Computed values

DFT (PBEsol) gives monoclinic ordered Mg0.5Zn0.5Se0.25Te0.75 (No. 6) an average distance from Zn to its 4 nearest neighbors of 2.614 angstrom. DFT (r2SCAN) gives monoclinic Cd9Zn2HgS12 (No. 8) an average distance from Zn to its 4 nearest neighbors of 2.368 angstrom and an average distance from Hg to its 4 nearest neighbors of 2.594 angstrom. DFT (PBE) predicts that monoclinic ZnCdP2O7 (No. 5) has an average distance from Zn to its 4 nearest neighbors of 2.134 angstrom and an average distance from Cd to its 4 nearest neighbors of 2.248 angstrom. DFT (r2SCAN) gives orthorhombic ordered Mg0.25Cd0.25Zn0.25Hg0.25Te (No. 39) an average distance from Zn to its 4 nearest neighbors of 2.658 angstrom.